Q: What does DFT (r2SCAN) give for tetragonal Mg$_{5}$IrAg (space group P4/mmm)?
A: The unscreened Drude ħω_p is 5.92 eV, the minimum Drude plasma frequency over polarization directions is 5.65 eV, the lowest plasmon energy is 11.16 eV, the LSPR quality factor −ε′/ε″ (λ = 633 nm) is 1.0, the solar absorptivity of the opaque material is 29 % and the luminous transmittance of a 10 nm thick film is 33 %.

Q: What does r2SCAN+rVV10 give for hexagonal Pr$_{3}$TiSb$_{5}$ (space group P6$_{3}$/mcm)?
A: The lightness in the CIE L*a*b* color space is 76, the colour parameter a* is 5, the CIELAB yellow-blue coordinate b* is 1 and the C* is 5.